Within HSE06 hybrid DFT, Al3Ir2La in P6/mmm, No. 191 is found to have a density of states within about 0.4 eV of the Fermi level of 0.368 states/eV per atom.